Crystal & Symmetry & Functional & Remark & E_f [eV atom⁻¹] \\
\hline
CdZn5S5Se & P3m1 & PBEsol & - & -0.7 \\
ordered SnS0.6Se0.4 & Immm & LDA & doubtful: it includes the strain energy of another functional's geometry & -0.4 \\
Li2ScInS4 & P222_1 & PBEsol & - & -1.3 \\
CaOsCoC2 & I-4m2 & RPA@r²SCAN & - & 0.2 \\
P3Cl14Br & I4/m & PBEsol & - & -0.7 \\
In2Ga2S3Te & Pm & r2SCAN & - & -0.6 \\
Ga4NbSe8 & C2/m & r2SCAN & - & -0.6 \\
V4FeZn & P4/mmm & MACE-MPA-0 (machine-learned potential) & - & 0.0 \\
ErZr2Ga4 & I4/mmm & PBEsol & doubtful & -0.6 \\
Ni2Cu2Zn & R-3m & r2SCAN & - & 0.0 \\
LaGaSbBi & C2221 & r2SCAN & - & -0.8 \\
CrPd12 & Im-3 & SevenNet-l3i5 (machine-learned potential) & not the ground state & 0.0 \\